## NbW3Se7Te (space group P3m1), +3% uniaxial strain along [1-100], other dimensions held
r2SCAN results
D(E) averaged from about 0.4 eV below to about 0.4 eV above EF: 0.234 states/eV per atom

## rhombohedral Mg2Pd9Sc (space group #166), at 16 GPa
PBEsol results
D(E) averaged from about 0.4 eV below to about 0.4 eV above EF: 0.601 states/eV per atom